CdZrO3 (space group R3c) was studied in GGA-PBEsol (remark: not checked against measurements), where its static relative permittivity (at 0 K) equals 29. Within r2SCAN+rVV10 with PBEsol's Born charges and ε∞, YAlO3 (space group Pnma) is found to have a static relative permittivity (at 0 K) of 17. Within GGA-PBEsol, GdAlO3 perovskite is found to have a static relative permittivity (at 0 K) of 18. Within GGA-PBEsol, Ba4Hf3O10 (space group I4/mmm) (remark: its symmetry isn't settled) is found to have a static relative permittivity (at 0 K) of 37. Ca4Sn3O10 (space group P21/c) was studied in r2SCAN+rVV10 with PBEsol's Born charges and ε∞ (remark: the Ruddlesden-Popper cell can't hold tilts that may lower it), where its static relative permittivity (at 0 K) equals 14. Within LDA, Sr4Ti3O10 (space group #64) (remark: the same calculation in r2SCAN+rVV10 missed its lab check; functionals disagree over twofold along one direction; the soft mode is very sensitive to the pseudopotentials) is found to have a static relative permittivity (at 0 K) of 148. Within r2SCAN+rVV10 with PBEsol's Born charges and ε∞, K2NiF4-type Sr2TiO4 (remark: this method missed its lab check) is found to have a static relative permittivity (at 0 K) of 53. Within LDA, Sr2HfO4 (space group #138) is found to have a static relative permittivity (at 0 K) of 20.